Simulation summary

(110) Al4 Ca1 Pt1 surface (#63), 8.1 Å film by DFT (PBEsol) (remark: doubtful: the cells may differ in a second way, such as a distortion that only some of them made, so their differences needn't come from the stated change) -> work function 3.74 eV
(101) Ag1 Al5 Ni4 surface (#123), 11.3 Å film by HSE06 hybrid DFT -> work function 4.34 eV
RuIrCuAl (P4mm), (110) surface, 10.1 Å film by vdW-DF-cx -> work function 5.01 eV
Ti2TaZn (P4/mmm), (110) surface, 9.1 Å film by DFT (PBEsol) (remark: doubtful: the cells may differ in a second way, such as a distortion that only some of them made, so their differences needn't come from the stated change) -> work function 4.46 eV
(110) Cl6 Cs2 Mn1 Tl1 surface (#225), 14.9 Å film by DFT (PBEsol) -> work function 5.08 eV
(110) Hf1 Ir1 Mo1 Zr1 surface (#216), 4.6 Å film by TASK -> work function 3.74 eV
(100) Co1 Ir8 surface (#139), 16.1 Å film by DFT (PBEsol) -> work function 4.98 eV
Co1 Pt5, (110) thin film, about 8 Å thick ({100} on the underlying cubic axes), with Ni for the outermost Co by r2SCAN meta-GGA -> work function 5.49 eV
Ni1 Pd3, (0001) thin film, about 9 Å thick, with Zn for the outermost Pd by SOGGA -> work function 4.64 eV
(001) Al surface, 8.0 Å film by rSCAN -> work function 4.45 eV [experiment: work function 4.41 eV (fcc, (001) face)]
(11-20) Au1 In2 Sb1 Sn2 surface (#166), 10.8 Å film by r2SCAN+SOC -> work function 4.23 eV
(001) Nb9 Ta2 surface (#12), 18.6 Å film by vdW-DF2 -> work function 4.24 eV
Mg2B (C2/m), (100) surface, 10.8 Å film by HSE12s -> work function 3.49 eV
NiCuAl2 (Fm-3m), (110) surface, 6.2 Å film by r2SCAN+rVV10 -> work function 4.81 eV
(11-20) Ca1 Sn2 surface (#166), 8.8 Å film by DFT-LDA -> work function 3.66 eV
Sc4IrCu2In (R-3m), (11-20) surface, 7.0 Å film by r2SCAN meta-GGA -> work function 3.76 eV
TaNb2Si2 (P4/mbm), (100) surface, 10.0 Å film by r2SCAN meta-GGA -> work function 4.30 eV
MgLaRhGe2 (I-4m2), (100) surface, 6.2 Å film by r2SCAN meta-GGA -> work function 3.67 eV
(100) Co2 Pt1 Rh1 surface (#119), 5.5 Å film by optB88-vdW -> work function 4.94 eV
Au4Al (P213), (001) surface, 3.5 Å film by HSE06 hybrid DFT (remark: doubtful) -> work function 4.77 eV
Ir6Al2B (Fm-3m), (111) surface, 9.1 Å film by vdW-DF-cx -> work function 5.15 eV
(001) Ag3 Au2 surface (#71), 7.2 Å film by r2SCAN meta-GGA -> work function 4.13 eV
(001) Hf2 Ni2 Ti1 surface (#71), 4.2 Å film by DFT-LDA -> work function 3.61 eV
(11-20) O1 Ti12 Zr6 surface (#166), 9.0 Å film by r2SCAN meta-GGA -> work function 3.18 eV